Compound; Symmetry; Case; Functional; Remark; Result
Ag2HgGeTe4; #82; -; DFT (r2SCAN); -; E_f -0.13 eV per atom
molybdenum nickel boride (Mo2NiB2); #71; (1 1 2)-oriented surface; BEEF-vdW, on RPBE's structures; -; BEEF-vdW hydrogen adsorption energy E_ads -0.64 eV
sodium ferrate(IV) (Na4FeO4); #2; (1 1 2)-oriented surface; r2SCAN+rVV10; about 1.1 eV less on a face of like energy; "electron affinity (semilocal DFT) 2.85 eV; semilocal IP 4.00 eV"
AgMnF4; #14; -; hybrid DFT (HSE06); -; calculated energy gap 3.49 eV